First-principles data

* amorphous InGaZnO4, Zn atom (bonded to 4 O at 1.92 to 2.12 Å), defect-free, quenched sample 5: LAK on r2SCAN geometries (remark: such values missed their lab check; a learned potential made the glass) ⁶⁷Zn quadrupolar coupling constant C_Q 22.8 MHz